Calculated properties

## ordered Ta0.625Nb0.375Co (space group No. 8)
r2SCAN+rVV10 results
theoretical electronic band gap: 0.00 eV

## Ga2LaNiRh(100) surface (space group No. 129), 6.4 Å film
HISS results
theoretical electronic band gap: 0.00 eV

## ordered PbS0.5Se0.25Te0.25(10-10) surface (space group No. 166), 5.0 Å film
r2SCAN+rVV10 results
theoretical electronic band gap: 1.15 eV

## Ni2PtZn3Zr3(10-10) surface (space group No. 189), 18.0 Å film
HISS results
theoretical electronic band gap: 0.00 eV